Calculated properties

When Co3Pt (I4/mmm) is calculated with HSE06, the N(E) within ~0.2 eV of E_F is 0.347 states/eV per atom, the degree of spin polarisation around E_F is -46.49 % and the largest on-site spin moment is 2.184 Bohr magnetons.

When the (11-20) surface of Y3Sc2 (R-3m) (3.4 Å thick film) is calculated with LDA, the N(E) within ~0.2 eV of E_F is 2.872 states/eV per atom.